Calculated properties

elemental silicon-I, complex of a substitutional C dopant and a substitutional Pt dopant, charge -1, Cs but nearly C3v symmetry, local vibrational mode: the 2nd highest of 2; RPBE at r2SCAN's lattice; harmonic mode frequency ω (64-site supercell, Brillouin zone sampled at one point): 669 cm^-1